BaSO$_4$ in I-42m by GGA-PBE => magnetization M 0.00 μ_B/atom
Fe$_5$AsS$_4$ in P4/n by r²SCAN+rVV10 => magnetization M 0.00 μ_B/atom
FeAsTe in P21/c by r²SCAN => magnetization M 0.00 μ_B/atom
ZrOCl$_2$ in P6$_3$/mmc by r²SCAN+rVV10 => magnetization M 0.00 μ_B/atom
Tl$_2$Hg$_3$S$_4$ in Ibam by r²SCAN+rVV10 => magnetization M 0.00 μ_B/atom
RbNb$_2$WRe$_3$Te$_6$ in Pm by r²SCAN => magnetization M 0.00 μ_B/atom
Tm2O3 in C2/m by r²SCAN (remark: 4f moments left out) => magnetization M 0.00 μ_B/atom
LiCa2Mg in Fm-3m by r²SCAN => magnetization M 0.00 μ_B/atom